Calculated properties

- rhombohedral ordered Ge0.2Si0.8C (R3m, no. 160): rev-vdW-DF2 a-axis length 2.942 Å, lattice parameter c 47.14 Å, density 3.454 g/cm³, average nearest-neighbor distance 1.785 Å, shortest Si–neighbor distance in the first coordination shell 1.817 Å, largest Si–ligand distance in the first coordination shell 2.397 Å
- rhombohedral calcium metastannate (CaSnO3) (R3m, no. 160), 8 GPa: LDA a-axis length 5.543 Å, lattice parameter c 6.925 Å, density 5.591 g/cm³, average nearest-neighbor distance 2.045 Å, shortest O–neighbor distance in the first coordination shell 1.956 Å, largest O–ligand distance in the first coordination shell 2.003 Å; vs measured: CaSnO3 (perovskite type, Pnma) at ambient pressure: density = 5.572 g/cm³ (X-ray cell volume)
- orthorhombic Al1 B1 Sb2 (Pmma, no. 51), 3 GPa: rev-vdW-DF2 a-axis length 5.287 Å, b 4.395 Å, lattice parameter c 7.221 Å, density 5.569 g/cm³, average nearest-neighbor distance 2.365 Å, shortest Sb–neighbor distance in the first coordination shell 2.225 Å
- monoclinic ordered PtS0.5SeTe0.5 (Pm, no. 6): PBE+D3(BJ) a-axis length 4.926 Å, b 3.792 Å, lattice parameter c 6.560 Å, density 9.592 g/cm³, average nearest-neighbor distance 2.491 Å, interaxial angle β in the conventional cell 90.77 degrees
- Ni2GeSi (Pmn21): PBEsol a-axis length 3.372 Å, b 5.251 Å, lattice parameter c 5.634 Å, density 7.262 g/cm³, average nearest-neighbor distance 2.295 Å, shortest Ge–neighbor distance in the first coordination shell 2.334 Å
- tetragonal Ga1 Se1 Te1 Tl1 (P4mm, no. 99): PBEsol a-axis length 3.413 Å, lattice parameter c 8.701 Å, density 7.877 g/cm³, average nearest-neighbor distance 3.048 Å, shortest Se–neighbor distance in the first coordination shell 2.683 Å, largest Se–ligand distance in the first coordination shell 2.683 Å
- LiAgCO3 (P21), P21 order with 67% unlike pairs: PBEsol a-axis length 3.138 Å, b 9.042 Å, lattice parameter c 4.846 Å, density 4.290 g/cm³, average nearest-neighbor distance 1.537 Å
- YNbPtZn (Pm), -0.5% biaxial strain in the (001) plane: PBE a-axis length 3.394 Å, b 4.435 Å, lattice parameter c 5.285 Å, density 9.438 g/cm³, average nearest-neighbor distance 2.701 Å, shortest Nb–neighbor distance in the first coordination shell 2.634 Å
- monoclinic Al1 B5 N6 (Cm, no. 8), 8 GPa: LDA a-axis length 13.71 Å, b 2.595 Å, lattice parameter c 4.269 Å, density 3.609 g/cm³, average nearest-neighbor distance 1.557 Å, shortest N–neighbor distance in the first coordination shell 1.480 Å
- MgAgNiF6 (P-31c): PBE+U a-axis length 5.324 Å, lattice parameter c 9.033 Å
- ZnSiO3 (Ibam), -1.2% uniaxial strain along [001]: PBE a-axis length 9.489 Å, b 11.12 Å, lattice parameter c 5.466 Å, density 3.258 g/cm³, average nearest-neighbor distance 1.700 Å, shortest Si–neighbor distance in the first coordination shell 1.634 Å; vs measured: unstrained ZnSiO3 (amorphous): density = 3.86 g/cm³ (glass)
- Ru4PdNi3Si4 (Pm), +1% uniaxial strain along [010]: r2SCAN a-axis length 5.216 Å, b 3.970 Å, lattice parameter c 7.222 Å, density 8.904 g/cm³, average nearest-neighbor distance 2.363 Å, shortest Ru–neighbor distance in the first coordination shell 2.319 Å
- trigonal C4 Pb1 Si3 (P3m1, no. 156): PBEsol a-axis length 3.230 Å, lattice parameter c 10.72 Å, density 5.821 g/cm³, average nearest-neighbor distance 1.915 Å
- rhombohedral Ba3 Hg1 Mn1 O6 (R-3c, no. 167): PBE+U a-axis length 10.16 Å, lattice parameter c 12.06 Å
- orthorhombic Pb2 S2 Se1 Sn1 (Imm2, no. 44), biaxially strained by -1.5% in the (001) plane: PBEsol a-axis length 4.110 Å, b 5.836 Å, lattice parameter c 12.69 Å, density 7.377 g/cm³, average nearest-neighbor distance 2.899 Å, shortest S–neighbor distance in the first coordination shell 2.870 Å
- AgSbCrO4 (Imma): PBE+U a-axis length 6.065 Å, b 6.279 Å, lattice parameter c 10.22 Å